Task: estimate the transition-state theory on r2SCAN+rVV10 result for the reaction Si-H + NH3 → Si-NH2 + H2 of one molecule with one Si-H bond in hydrogenated amorphous silicon, with 10% H (modelled as H12Si108) (at one 1.5 Å bond picked as typical, with the attacked Si bonded to H at 1.50, Si at 2.30, Si at 2.32 and Si at 2.32 Å, and the leaving H to 1 Si) (remark: not checked against measurements; a learned potential made the glass; other bonds change too; some cells of the glass have a lower form; may be several orders of magnitude too high; the highest of 2 saddles; no tunnelling or back reaction).
Answer: log10 of the rate per bond in s⁻¹ (in equilibrium with the gas at 1 bar, 25 °C) -12.6

Task: estimate the transition-state theory on r2SCAN+rVV10 result for the reaction Hf-O + NH3 → Hf-NH2 + H-O of one molecule with one Hf-O bond in amorphous HfAl2O5 (at one 3.89 Å bond picked for a low transition state, with the attacked Hf bonded to 6 O, and the leaving O to 1 Al and 2 Hf at angles of 64°, 67° and 134° to the bond) (remark: not checked against measurements; a learned potential made the glass; other bonds change too; the search is unsure in glasses with a metal; the attacked bond doesn't fully break; a higher saddle may lie on the way; counted from a lower form of the glass; no tunnelling or back reaction).
Answer: log10 of the rate per bond in s⁻¹ (in equilibrium with the gas at 1 bar, 400 °C) 5.4 and log10 of the rate per bond in s⁻¹ (in equilibrium with the gas at 1 bar, 900 °C) 5.2

Q: What does transition-state theory on r2SCAN+rVV10 give for the reaction Si-O + NH3 → Si-NH2 + H-O of one molecule with one Si-O bond in vitreous Hf₂Si₂O₅N₂ (at a 1.6 Å bond chosen as representative, where the Si under attack is bound to 2 O and 2 N and the departing O to 1 Si and 2 Hf, that O having back bonds at 94° and 154° to the bond) (remark: not checked against measurements; a learned potential made the glass; other bonds change too; may be several orders of magnitude too high; the search is unsure in glasses with a metal; the highest of 3 saddles; rough, as the saddle's unstable mode wasn't resolved; a higher saddle may lie on the way; no tunnelling or back reaction)?
A: The log10 of the rate per bond in s⁻¹ (in equilibrium with the gas at 1 bar, 25 °C) is -37.1.

Task: estimate the transition-state theory on r2SCAN+rVV10 result for the reaction Si-O + HBr → Si-Br + H-O of one molecule with one Si-O bond in amorphous HfSiO4 (at one 1.61 Å bond picked for a low transition state, with the attacked Si bonded to 4 O, and the leaving O to 1 Si and 1 Hf at an angle of 109° to the bond) (remark: not checked against measurements; a learned potential made the glass; other bonds change too; the search is unsure in glasses with a metal; rough, as the saddle's unstable mode wasn't resolved; the attacked bond doesn't fully break; a higher saddle may lie on the way; no tunnelling or back reaction).
Answer: log10 of the rate per bond in s⁻¹ (in equilibrium with the gas at 1 bar, 400 °C) 1.6 and log10 of the rate per bond in s⁻¹ (in equilibrium with the gas at 1 bar, 900 °C) 3.1

Task: estimate the transition-state theory on r2SCAN+rVV10 result for the reaction Ge-S + NH3 → Ge-NH2 + H-S of one molecule with one Ge-S bond in vitreous GeS₂ (a single typical 2.22 Å bond between the attacked Ge (bound to 4 S) and the leaving S (bound to 2 Ge, bond angle 100°)) (remark: not checked against measurements; a learned potential made the glass; other bonds change too; the highest of 2 saddles; no tunnelling or back reaction).
Answer: log10 of the rate per bond in s⁻¹ (in equilibrium with the gas at 1 bar, 400 °C) -4.4 and log10 of the rate per bond in s⁻¹ (in equilibrium with the gas at 1 bar, 900 °C) -0.6

Task: estimate the transition-state theory on r2SCAN+rVV10 result for the reaction Ge-Ge + H2S → Ge-SH + H-Ge of one molecule with one Ge-Ge bond in vitreous GeSe (at a 2.72 Å bond chosen as representative, where the Ge under attack is bound to 2 Se and 1 Ge and the departing Ge to 2 Se and 2 Ge, the latter's back bonds at 114°, 115° and 127° to the bond) (remark: not checked against measurements; a learned potential made the glass; other bonds change too; may be several orders of magnitude too high; includes a lasting rearrangement of the glass; no tunnelling or back reaction).
Answer: log10 of the rate per bond in s⁻¹ (in equilibrium with the gas at 1 bar, 25 °C) -15.3

Q: What does transition-state theory on r2SCAN+rVV10 give for the reaction In-O + NH3 → In-NH2 + H-O of one molecule with one In-O bond in amorphous In2O3 (at one 2.24 Å bond picked as typical, with the attacked In bonded to 6 O, and the leaving O to 4 In at angles of 99°, 100° and 103° to the bond) (remark: not checked against measurements; a learned potential made the glass; other bonds change too; may be several orders of magnitude too high; the search is unsure in glasses with a metal; rough, as the saddle's unstable mode wasn't resolved; the attacked bond doesn't fully break; includes a lasting rearrangement of the glass; no tunnelling or back reaction)?
A: The log10 of the rate per bond in s⁻¹ (in equilibrium with the gas at 1 bar, 25 °C) is -44.1.